Calculated properties

optPBE-vdW run on RbZnP (P4/nmm) finished: shear modulus (Hill average) = 13.53 GPa, Young's modulus (Hill average) = 34.68 GPa, elastic constant C11 = 61.23 GPa, elastic constant C12 = 21.50 GPa, elastic constant C13 = 14.89 GPa, elastic constant C33 = 30.17 GPa
r2SCAN+D3(BJ) run on RbAgC2 (P4/mmm) finished: formation energy = 0.32 eV per atom
AM05 run on V4GaGe (P4/mmm), -2% biaxial strain in the (001) plane finished: density of states within about 0.2 eV of the Fermi level = 0.728 states/eV per atom, energy relative to the unstrained cell = 11.99 meV/atom, mean in-plane stress, positive in tension = -7.301 GPa
PBEsol run on La3As2O (Immm) finished: bulk modulus = 82 GPa
r2SCAN-L run on Mg2SnSiN4 (I-42m) finished: hole mass (harmonic mean over directions) = 1.452 m_e
EV93 run on lutetium pyrogermanate (C2/m) finished: electron effective mass = 0.43 electron masses
r2SCAN+rVV10 run on SnBi2S2Te2 (R3m) finished: density = 6.829 g/cm³, mean distance to the nearest neighbour = 2.923 Å, lattice constant a = 4.216 Å, lattice constant c = 40.57 Å, mean distance from the Bi site to its 6 nearest neighbours = 2.951 Å
HSE12s run on AlB2-type ScB2 (P6/mmm), +1.6% biaxial strain in the (0001) plane, other dimensions held (remark: without LO-TO splitting) finished: highest zone-center phonon = 794 cm⁻¹
r2SCAN run on ScTaP2 (I41/amd) finished: density = 7.029 g/cm³, mean distance to the nearest neighbour = 2.552 Å, lattice constant a = 5.140 Å, lattice constant c = 10.29 Å, mean distance from the Ta site to its 6 nearest neighbours = 2.562 Å
BLYP run on Zr4Ag (I4/mmm) finished: density of states within about 0.2 eV of the Fermi level = 1.020 states/eV per atom
PBEsol run on CsSnF2Br (Cm), +1.5% uniaxial strain along [010], other dimensions held finished: theoretical smallest direct gap = 2.950 eV
HSE06 run on manganese disulfide (R-3m), +1.2% biaxial strain in the (0001) plane finished: magnetic moment = 1.00 μB per atom